First-principles data

compound	symmetry	case	functional	result
distrontium copper trioxide	Immm, #71	substitutional La impurity at the Sr site (La_Sr), site fraction 1/10	r²SCAN	DOS within ~0.4 eV of E_F 0.170 states/eV per atom
HfRhNiZn	I-4m2	-	MACE-MPA-0 (machine-learned potential)	lowest zone-center optical phonon frequency (negative if imaginary) 130.4 1/cm